## reaction AlH(iPr-amd)* → Al(iPr-amd)* + H* on Al-terminated Ni2Al3(10-11), iPr-amd: N,N'-diisopropylacetamidinate
RPBE//rev-vdW-DF2 results
remark: this method puts whole depositions too far uphill
reaction energy with each species adsorbed separately: 0.30 eV

## reaction HCOOH* → HCOO* + H* on Ru(0001) precovered with 1.3 DMPD per nm², 1.59 nm² cell, dmpd: 2,4-dimethylpentadienyl
r2SCAN+rVV10//rev-vdW-DF2 results
remark: not checked against measurements
reaction energy with each species adsorbed separately: -1.38 eV

## the reaction AlI3* + CuI* → AlI4* + Cu* on Al/Cu-terminated θ-CuAl2(101)
RPBE//rev-vdW-DF2 results
remark: this method puts whole depositions too far uphill
reaction energy with each species adsorbed separately: 0.71 eV

## (111)-oriented germanium in which every top surface atom carries one Br atom, etch step (*Ge)3GeBr + HF(g) → (*Ge)2GeBrF + *GeH (HF breaking the Ge-Ge back bond), 1.25 nm² cell
HSE06-D3(BJ)//r2SCAN+rVV10 results
remark: not checked against measurements; other bonds change too; the product probably lies well above its usual form
product energy relative to the separated reactants: 1.69 eV

## decomposition step of surface-bound cyclic CCHCH(O)CHCH to cyclic CCCHCH(O)CH plus adsorbed H on Rh(100)
optB88-vdW//rev-vdW-DF2 results
remark: not checked against measurements
reaction energy with each species adsorbed separately: 0.16 eV

## Ta(CH3)Cl2* decomposition to TaCl2* and CH3* over the N-terminated (10-11) facet of epsilon-TaN
optB88-vdW//rev-vdW-DF2 results
remark: this method puts whole depositions too far uphill
reaction energy with each species adsorbed separately: -0.19 eV

## β-Si3N4(0001) functionalized with 6.0 NH2 and 6.0 NH per square nanometer, reaction N-SiH2(NHtBu)* + NH2 → N-SiH(NHtBu)* + NH3 (hydrogen abstraction by a radical; following N-H* + SiH2(NHtBu)2 → N-SiH2(NHtBu)* + tBuNH2; the grafted Si is bonded to one NH of the surface), 1.50 nm² cell
RPBE//r2SCAN+rVV10 results
remark: not checked against measurements
E(separated products) − E(separated reactants): -0.91 eV
reaction energy from separated reactants to separated products at the most favorable site found: -1.15 eV
ΔE (separated reactants → adsorbed products, before desorption): -0.91 eV
energy cost of releasing the product molecule from the surface into the gas phase: -0.01 eV

## the reaction SiH4* → SiH3* + H* on Ru/Si-terminated CsCl-type RuSi(110) precovered with 8.2 Cl per nm², 0.97 nm² cell
optB88-vdW//rev-vdW-DF2 results
remark: not checked against measurements; the surface itself rearranges; the layer rearranges into a lower form than its reference; the layer has a lower arrangement that the search missed; the search may have missed a lower arrangement of the layer
reaction energy with each species adsorbed separately: 0.27 eV

## the reaction HCOOH* → CHOH* + O* on Mo(110) precovered with 2.7 N(CH3)2 per nm², 1.12 nm² cell
r2SCAN+rVV10//rev-vdW-DF2 results
remark: not checked against measurements
reaction energy with each species adsorbed separately: -1.40 eV

## reaction Ti(N(CH3)2)3(Cp)* + H* → Ti(N(CH3)2)3* + CpH* on Si/Ti-terminated C54-TiSi2(131) (axes a < b < c)
rev-vdW-DF2 results
remark: this method puts whole depositions too far uphill; an adsorbate's ring lies on the surface, and has nearly left its metal
reaction energy with each species adsorbed separately: -1.91 eV

## decomposition of SiI3OCH3* to SiI2OCH3* + I* over silicon-terminated NbSi2(10-12) with preadsorbed oxygen (11.7 atoms/nm²), 1.53 nm² cell
RPBE//rev-vdW-DF2 results
remark: not checked against measurements; the surface itself rearranges; the layer rearranges into a lower form than its reference; the layer rearranges into a higher form than its reference, and a lower one may exist; the layer has a lower arrangement that the search missed; may include a further rebuilding of the surface
reaction energy with each species adsorbed separately: -0.75 eV

## the reaction Al(CH3)2ClF* → Al(CH3)2F* + Cl* on Al-terminated D023-ZrAl3(110)
r2SCAN+rVV10//rev-vdW-DF2 results
remark: this method puts whole depositions too far uphill
reaction energy with each species adsorbed separately: -0.22 eV